Computed values

rSCAN gives MgNiTe4 (space group P21/c) (remark: doubtful: it includes the strain energy of another functional's geometry) a formation energy of -0.34 eV atom⁻¹.

r2SCAN gives Sr2SnTiO6 (space group No. 123) (remark: doubtful: it includes the strain energy of another functional's geometry) a formation energy of -2.98 eV atom⁻¹.

PBE predicts that HfZrSe3Te (space group No. 11) (remark: doubtful: it includes the strain energy of another functional's geometry) has a formation energy of -1.20 eV atom⁻¹.

SevenNet-0 (machine-learned potential) gives Ga2AlAs3 (space group C222) a formation energy of -0.40 eV atom⁻¹.

PBEsol predicts that a 2D sheet of SnSSe has a formation energy of -0.10 eV atom⁻¹.

PET-OMat-S (machine-learned potential) gives K2PbZnAs2 (space group No. 187) a formation energy of -0.24 eV atom⁻¹.

r2SCAN gives Mg2ScGa3O8 (space group No. 8) (remark: doubtful: it includes the strain energy of another functional's geometry) a formation energy of -2.63 eV atom⁻¹.

LDA predicts that Sr2BiTaO6 (space group Pmm2) (remark: doubtful: it includes the strain energy of another functional's geometry) has a formation energy of -2.71 eV atom⁻¹.

LDA gives Zr2Ti3N5 (space group Immm) (remark: doubtful: it includes the strain energy of another functional's geometry) a formation energy of -2.13 eV atom⁻¹.

PBE predicts that FeMnGe (space group No. 194) (remark: doubtful: it includes the strain energy of another functional's geometry) has a formation energy of -0.02 eV atom⁻¹.

In the lab, Ge3N4 (phase not stated) shows a formation enthalpy of -63 kJ/mol. MACE-MPA-0 (machine-learned potential) predicts that gamma-Ge3N4 has a formation energy of 0.02 eV atom⁻¹.

vdW-DF-C09 predicts that Mg2HgZn2Te5 (space group No. 160) (R3m configuration, 12% heteroatomic pairs) (remark: doubtful: it includes the strain energy of another functional's geometry) has a formation energy of -0.43 eV atom⁻¹.